First-principles data

formula & space group & system & method & remark & principal ²⁵Mg hyperfine value (smallest in size) [MHz] & principal ²⁵Mg hyperfine value (middle in size) [MHz] & principal ²⁵Mg hyperfine value (largest in size) [MHz] \\
\hline
4H-SiC & P6₃mc, No. 186 & F_C–Mg_Si complex, 4H polytype, charge 0, spin 1/2, on the hexagonal site of C and the quasi-cubic site of Si, about C1 symmetry, nucleus: Mg with 1 F at 2.06 Å and 3 C at 2.06 to 2.07 Å, part of the defect, 3.26 Å from the atom with the most spin & HSE & this charge is never the stable one; the isotropic part lacks core polarization & -0.42 & -0.60 & -2.28 \\